Calculated properties

formula & symmetry & system & method & theoretical band gap [eV] \\
\hline
Pb$_{5}$Ge$_{3}$O$_{8}$ & Cm & -2% biaxial strain in the (010) plane & LDA & 0.7 \\